DFT results

1. Ca4GeTe5 in I4/mmm: DFT-PBEsol Hill shear modulus 26.71 GPa, polycrystalline Young's modulus (Hill) 66.31 GPa, C11 78.46 GPa, C12 38.77 GPa, C13 12.20 GPa
2. Ta4W5 in P-3m1: PET-OMat-S (machine-learned potential) Hill shear modulus 80.17 GPa, polycrystalline Young's modulus (Hill) 216.6 GPa, C11 345.4 GPa, C12 189.0 GPa, C13 191.4 GPa, C33 348.6 GPa
3. Al3CoPt2Ti3 in P-62m: MACE-MPA-0 (machine-learned potential) Hill shear modulus 54.79 GPa, polycrystalline Young's modulus (Hill) 147.2 GPa, C11 264.2 GPa, C12 139.5 GPa, C13 138.2 GPa, C33 147.4 GPa
4. Ag3Ni2Zr in P6/mmm: PET-OMat-S (machine-learned potential) Hill shear modulus 43.73 GPa, polycrystalline Young's modulus (Hill) 117.0 GPa, C11 183.0 GPa, C12 107.9 GPa, C13 78.75 GPa, C33 189.5 GPa